Calculated properties

Compound & Symmetry & System & Theory & Remark & Result \\
\hline
PbFe3PO14SH6 & R3m, rhombohedral & - & r2SCAN+U and HSE06 & - & largest ωLO among the polar modes 3548 cm-1 \\
CrAuF6 & R-3, rhombohedral & temp. 600 K & r2SCAN+U & - & upper cut-off frequency enclosing 50% of the integrated spectral thermal conductivity κ(ω) for 100 nm grains 55 cm-1; upper cut-off frequency enclosing 90% of the integrated spectral thermal conductivity κ(ω) for 100 nm grains 121 cm-1 \\
Al2Cu2Se3S & C2, monoclinic & - & r2SCAN & - & Cu RMS displacement per axis at 298 K 0.128 Å; Al RMS displacement per axis at 298 K 0.095 Å; Se RMS displacement per axis at 298 K 0.094 Å; S RMS displacement per axis at 298 K 0.094 Å \\
SnCrBiO6 & P42nm, tetragonal & - & r2SCAN+U & - & vib. free energy (50 K) 69 meV/atom; vib. free energy (100 K) 68 meV/atom; vib. free energy (200 K) 60 meV/atom; vib. free energy (298 K) 45 meV/atom; vib. free energy (600 K) -37 meV/atom; vib. free energy (1000 K) -200 meV/atom \\
IrCo7 & Fm-3m, cubic & - & r2SCAN & - & zero-point volume expansion 0.37 % of volume; equilibrium volume at room temperature 11.61 Å^3/atom; density at room temperature 10.82 g/cc; B_static 211 GPa; B(0 K) 208 GPa; B(300 K) 205 GPa \\
CdHg2S3 & Cc, monoclinic & - & r2SCAN+rVV10 and r2SCAN & - & frequency of the strongest IR mode 190 cm-1; intensity of the strongest IR band 716 km/mol; total infrared intensity 2264 km/mol; largest ωLO among the polar modes 296 cm-1 \\
NiLa2Sb4 & P-4m2, tetragonal & - & r2SCAN & - & electron–phonon coupling constant λ 0.40; partial λ of the lowest three phonon branches relative to λ_tot 21 %; critical temperature for superconductivity 0.21 K; Tc (anisotropic) 0.30 K; critical temperature Tc estimated with McMillan's equation 0.24 K; Allen–Dynes Tc 0.24 K \\
AlAgGeTe4 & I-4, tetragonal & temp. 300 K & r2SCAN+rVV10 & - & upper cut-off frequency enclosing 50% of the integrated spectral thermal conductivity κ(ω) for 100 nm grains 33 cm-1; upper cut-off frequency enclosing 90% of the integrated spectral thermal conductivity κ(ω) for 100 nm grains 63 cm-1 \\
cadmium tetrahydroborate (Cd(BH4)2) & P42nm, tetragonal & conduction electrons & r2SCAN + spin-orbit coupling & - & max. power factor/τ (Seebeck magnitude ≥ 100 μV/K, T = 300 K) 2.7 ×10¹⁰ W/(m K² s); max. power factor/τ (Seebeck magnitude ≥ 100 μV/K, T = 600 K) 11 ×10¹⁰ W/(m K² s) \\
Ga3LaSrO7 & Cmm2, orthorhombic & temp. 300 K & r2SCAN & - & upper cut-off frequency enclosing 50% of the integrated spectral thermal conductivity κ(ω) for 100 nm grains 65 cm-1; upper cut-off frequency enclosing 90% of the integrated spectral thermal conductivity κ(ω) for 100 nm grains 355 cm-1 \\
Nb8SrO14 & Pbam, orthorhombic & - & HSE06 + spin-orbit coupling & - & intrinsic conductivity per unit relaxation time (σ/τ) at T = 600 K 0.0018 ×10¹⁸ per Ω m s; intrinsic conductivity per unit relaxation time (σ/τ) at T = 900 K 0.055 ×10¹⁸ per Ω m s \\
WMo2Te6 & P3m1 & - & r2SCAN+rVV10 & - & average volume per atom 26.6 Å^3/atom \\
AuAgY2O4 & P-6m2, hexagonal & p-type conduction & r2SCAN + spin-orbit coupling & - & maximum PF/τ at room temperature 38 ×10¹⁰ W/(m K² s); maximum PF/τ at 600 K 52 ×10¹⁰ W/(m K² s); maximum PF/τ at 900 K 58 ×10¹⁰ W/(m K² s) \\
lead polonide (PbPo) & Fm-3m, cubic & - & r2SCAN+rVV10 and r2SCAN & - & frequency of the strongest IR mode 19 cm-1; intensity of the strongest IR band 1260 km/mol; total infrared intensity 1260 km/mol; largest ωLO among the polar modes 93 cm-1 \\
GaScSr2Se5 & Cmc21, orthorhombic & temp. 600 K & r2SCAN+rVV10 & - & lattice thermal conductivity (κl) along [100] 1.9 W/m·K; lattice thermal conductivity along [010] 0.64 W/m·K; lattice thermal conductivity along the c axis 0.85 W/m·K \\
barium triselenide (BaSe3) & P-421m, tetragonal & - & r2SCAN+rVV10 and r2SCAN & signs depend on the cell's orientation & piezoelectric strain coefficient d14 -6.2 pC/N; piezoelectric strain coefficient d36 -7.1 pC/N \\